DFT results

r2SCAN+rVV10 gives the lanthanum bismuth telluride La4Bi2Te [I4/mmm, No. 139] a shear modulus of 30 GPa and a Young's modulus of 77 GPa.
r²SCAN gives the Gd-Pt compound GdPt3 [Pm-3m, No. 221] a shear modulus of 71 GPa and a Young's modulus of 189 GPa.
r²SCAN gives the zirconium copper oxide Zr3CuO [Cmcm, No. 63] a shear modulus of 69 GPa and a Young's modulus of 180 GPa.
r2SCAN+U predicts that the strontium cobalt chromium oxide Sr2CoCrO6 [Cm, No. 8] has a shear modulus of 80 GPa and a Young's modulus of 202 GPa.
r2SCAN+rVV10 gives Zn2GeSe4 [I-42m] a shear modulus of 24 GPa and a Young's modulus of 62 GPa.
r²SCAN gives Y4As3Se [I4/mmm, No. 139] a shear modulus of 58 GPa and a Young's modulus of 141 GPa.
r²SCAN predicts that the hafnium tantalum carbide Hf3TaC4 [R-3m, No. 166] has a shear modulus of 213 GPa and a Young's modulus of 504 GPa.
r²SCAN predicts that the actinium plutonium oxide Ac6PuO12 [R-3, No. 148] has a shear modulus of 43 GPa and a Young's modulus of 116 GPa.
r²SCAN gives K4BaNb5O15 [C2/m] a shear modulus of 120 GPa and a Young's modulus of 298 GPa.
GGA-PBEsol gives ThSi2 [I41/amd] a shear modulus of 49 GPa and a Young's modulus of 129 GPa.
r²SCAN gives the yttrium copper silicide YCu5Si3 [Cmcm, No. 63] a shear modulus of 45 GPa and a Young's modulus of 120 GPa.
r²SCAN predicts that the erbium silicide Er5Si3 [P63/mcm, No. 193] has a shear modulus of 62 GPa and a Young's modulus of 148 GPa.